First-principles data

1. amorphous multicomponent oxide with In, Ga and Zn cations in a mole ratio of 3:1:2, O atom (bonded to 1 In and 3 Zn at 1.97 to 2.14 Å), sample 7, generated by quenching, no defect introduced: r2SCAN (remark: such values missed their lab check; a learned potential made the glass; the sign means little, as η is near 1) quadrupole coupling C_Q of ¹⁷O 2.12 MHz, field-gradient asymmetry η 0.90
2. the gas-phase reaction Sb(NHMe)3 → Sb(NHMe)2 + NHMe: CCSD(T)//PBE0-D3(BJ) (remark: not checked against measurements) bond dissociation enthalpy at 298 K 260.7 kJ/mol
3. amorphous ternary In-Zn-O oxide, In:Zn = 1:1 by atom count: G0W0@r²SCAN (remark: a learned potential made the glass; larger cells give narrower gaps) calculated gap with tail states 2.27 eV
4. indium gallium oxide (amorphous, 1 In per 1 Ga), O atom (bonded to 3 In and 1 Ga; 3.45 Å from the defect) at interstitial H (charge +1; as a hydroxyl; nearest metals Ga at 2.4 Å, In at 2.6 Å, Ga at 2.9 Å, In at 3.0 Å and In at 3.2 Å): LAK on r²SCAN geometries (remark: such values missed their lab check; a learned potential made the glass) quadrupole coupling C_Q of ¹⁷O -2.14 MHz
5. α-cristobalite SiO2(101) with 4.9 single silanols per nm², reaction O-AlMe(OiPr)* + H → O-Al(OiPr)* + CH4 (ligand's removal by a hydrogen atom; following O-H* + AlMe2(OiPr) → O-AlMe(OiPr)* + CH4; the grafted Al is bonded to one O and one OH of the surface), 1.63 nm² cell: transition-state theory on rev-vdW-DF2//r²SCAN+rVV10 (remark: not checked against measurements) log10 of the rate of crossing the barrier in s⁻¹ (from the gas at 1 Torr, per free site, 100 °C) -4.6, log10 of the rate of crossing the barrier in s⁻¹ (from the gas at 1 Torr, per free site, 200 °C) -2.7, log10 of the rate of crossing the barrier in s⁻¹ (from the gas at 1 Torr, per free site, 300 °C) -1.6, log10 of the rate of crossing the barrier in s⁻¹ (from the gas at 1 Torr, per free site, 400 °C) -0.7
6. two-atom system of uncharged Tc and Sb in free space, lowest-energy state found, zero impact parameter, as a function of c.m. collision energy: scalar-relativistic PBE0 (remark: not checked against measurements) distance of closest approach (at 1000 eV) 0.706 Å, distance of closest approach (at 3000 eV) 0.507 Å
7. the reaction SiCl(CH3)2* → SiClCH3* + CH3* on Ru(0001): optB88-vdW//rev-vdW-DF2 (remark: the same calculation in rev-vdW-DF2 missed its lab check) activation barrier from the adsorbed reactant 0.38 eV
8. Zn-Hf co-doped wurtzite GaN with 25% Zn and 25% Hf on the cation sites, fully relaxed, single Ga₂₄Zn₁₂Hf₁₂N₄₈ SQS: r²SCAN+rVV10 (remark: not checked against measurements) longitudinal sound speed along c at open circuit 5.81 km/s
9. the aqueous cleavage of the Si-Si bond of SiH(OSiH3)(SiH3)-SiH3 (a cluster model of silicon's native oxide) by F⁻, 3 further explicit waters, etchant at 1 mol/L, associative path: LC-ωPBE-D3(BJ)/SMD//B3LYP-D4 (remark: this method missed its lab check; B3LYP-D4 and ωB97M-V disagree, so the saddle may be misplaced) Gibbs energy barrier at 25 °C (largest rise from the reactants or any minimum reached first) 87.9 kJ/mol, log10 of the Eyring rate per bond in s⁻¹ (25 °C, 1 mol/L of etchant) -2.6
10. fcc Cu, migration of the Ag_{Cu}–Vac_{Cu} pair, path: the lowest for long-range travel: PBEsol migration barrier 0.82 eV
11. a-InGaZnO₄ obtained at a quenching rate of 270 K ps⁻¹, O atom (bonded to 1 Ga and 3 Zn; 2.72 Å from the defect) at an O vacancy holding one H (charge +1; as H on metal; the missing O was bonded to 2 In and 2 Zn; nearest metals Zn at 1.8 Å, Zn at 1.8 Å, In at 2.6 Å, In at 2.7 Å and Ga at 2.8 Å): HSE06 on r²SCAN geometries (remark: such values missed their lab check; a learned potential made the glass; the sign means little, as η is near 1) quadrupole coupling C_Q of ¹⁷O -2.99 MHz
12. a single Mg adatom on bare tetragonal W2N(001), of the β-Mo2N type: rev-vdW-DF2 (remark: the surface is metastable, as it has a lower form) distance to the nearest W atom (at its lowest site) 2.91 Å, height above the clean surface's outermost atom (at its lowest site) 1.74 Å, Bader charge (at its lowest site) 0.98 e, magnitude of its Hirshfeld spin moment (at its lowest site) 0.00 μB
13. indium gallium oxide (amorphous, 1 In per 5 Ga), H atom (neighbours Ga at 1.96 Å (which has 4 O); nearest O at 2.62 and 2.63 Å; H at 0.884 Å) at an O vacancy holding two H (charge +1; as H2; the missing O was bonded to 3 Ga; nearest metals Ga at 2.2 Å, Ga at 2.2 Å, Ga at 2.5 Å, In at 3.5 Å and Ga at 3.7 Å): LAK on r²SCAN geometries (remark: not checked against measurements; a learned potential made the glass; it may ionize in a larger cell; this form is never the stable one in HSE06) isotropic ¹H hyperfine coupling 159 MHz, principal ¹H hyperfine value (smallest in size) 143 MHz, principal ¹H hyperfine value (middle in size) 145 MHz, principal ¹H hyperfine value (largest in size) 188 MHz
14. gaseous Ga(NMe2)2(OiPr): PBE0-D3(BJ) dipole moment 1.33 D, HOMO energy -5.87 eV, calculated HOMO-LUMO gap 5.57 eV, zero-point energy 687.6 kJ/mol, standard entropy at 298 K 540 J/(mol K), harmonic wavenumber of the strongest infrared band 2970 cm-1
15. P-doped 3C-SiC (F-43m, 7.6×10²⁰ cm⁻³, 1.56% of Si sites substituted), neutral dopants on a regular lattice, r2SCAN cell of the dopant-free crystal, SOC off: TASK on r²SCAN geometries (remark: not checked against measurements) Fermi level above the conduction band edge 0.444 eV
16. silicon (100)-(2×1) with a single hydrogen on each dimer atom, etch step H(g) → H (on its neighbour Si), with the surface's Si-Si parted (the first reaction of H• near the Si-Si dimer bond of (*O)(*Si)(*SiH)SiH; O inserted in one of its back bonds), in-plane supercell area: 1.18 nm2: HSE06-D3(BJ)//r²SCAN+rVV10 with a CCSD(T) cluster correction (remark: not checked against measurements) reaction energy (from the separated reactants to the product) -0.85 eV